First-principles data

alpha-quartz SiO2 [P3121], (0001) surface, 7.4 Å film | PBEsol | ionisation energy 8.45 eV; vs experiment: SiO2 (amorphous): ionisation energy 9.4 eV
rock-salt ZnO [Fm-3m], (0 0 1)-oriented surface, 12.8 Å film | PBEsol+D3(BJ) | ionisation energy 4.86 eV; vs experiment: ZnO (P63mc): ionisation energy 7.92 eV
BiGaO3 [R3c], (11-20)-oriented surface, 11.0 Å film | HSE06@PBE | ionisation energy 7.33 eV
SnPtS4 [C2/m], ultrathin sheet, 2 layers | PBE0@PBE | ionisation energy 7.01 eV
α-Ga2O3, (0001)-oriented surface, 9.0 Å film | HSE06@PBE | ionisation energy 7.98 eV
NaNO2 [Imm2], (0 1 0)-oriented surface, 13.6 Å film | PBE | ionisation energy 6.29 eV
2H-Si, (0001)-oriented surface, 6.4 Å film, hydrogen-capped | WC | ionisation energy 4.74 eV
2H-AlP, (10-10)-oriented surface, 10.1 Å film | PBEsol | ionisation energy 5.61 eV
ilmenite NaSbO3 [R-3], (11-20) surface, 10.7 Å film | LDA | ionisation energy 7.14 eV
ordered Mg0.5Zn0.5Te [P3m1], (11-20)-oriented surface, 6.6 Å film | PBEsol | ionisation energy 5.60 eV
Sn2PtS3Se3, neutral S monovacancy (site 1 of 3) in a sheet, 27-atom cell | HSE06@PBE (remark: doubtful) | ionisation energy 5.76 eV
Sc2InN3 [P-3m1], (10-10)-oriented surface, 14.0 Å film | PBEsol | ionisation energy 3.74 eV
Si5CGe4 [R3m], (11-20)-oriented surface, 3.8 Å film | LDA | ionisation energy 5.15 eV
CdCl2-type CoCl2, ultrathin sheet, 5 layers | r2SCAN+rVV10 | ionisation energy 6.87 eV
ScCdInO4 [R3m], (11-20)-oriented surface, 5.1 Å film | PBE0+D3(BJ)-ATM | ionisation energy 6.53 eV
α-Ge, (1 1 1)-oriented surface, 6.7 Å film, hydrogen-capped | r2SCAN | ionisation energy 4.81 eV